First-principles data

| Crystal | Space group | Case | Functional | Remark | Result |
|---|---|---|---|---|---|
| ZnInGaO4 | R3m | interstitial Ag | r²SCAN | the spin is unsure; a lower state may be missing | number of unpaired electrons in the +3 charge state 2; number of unpaired electrons in the +2 charge state 1; number of unpaired electrons in the +1 charge state 0.0; m_loc(Ag), q = +3, PAW-sphere projection 0.53 Bohr magnetons; m_loc(Ag), q = +2, PAW-sphere projection 0.33 Bohr magnetons |
| o-HfO2 | Pca21, #29 | K interstitial (K_{i}) | r²SCAN | a lower state may be missing | number of unpaired electrons in the +1 charge state 0.0; number of unpaired electrons in the 0 charge state 1 |